Calculated properties

r2SCAN gives Fe2Co2Rh in R-3m a density of 9.12 g/cc, an energy above the convex hull of competing phases of 48 meV per atom, an E_coh of 4.98 eV per atom and a total density of states (TDOS) at EF of 0.48 per eV per atom. r2SCAN+U predicts that ReCrK2O6 in P6_3mc has a density of 5.25 g/cc.